Computed values

Ir1 Mn1 Pt1 Ti1 [Pmmm, No. 47]; MACE-MPA-0 (machine-learned potential); compression modulus: 220 GPa
Ba2 Ru1 S6 Sr1 [I4/m, No. 87], pressure: 4.5 GPa; BEEF-vdW; magnetization M: 0.00 μB per atom